At the DFT (PBE) level, Na4SbVAs4 (space group I222, no. 23) shows a volume of 28 Å³/atom. According to DFT (PBE), a neutral V$_{\mathrm{Zn}}$ center in Mg$_{5}$Zn$_{2}$O$_{7}$ (space group P$\bar{1}$, No. 2) (simulation box of 28 atoms) has a mean outward shift of the defect site's first shell of neighbours of 0.118 Å and a largest shift of a host atom of 0.157 Å.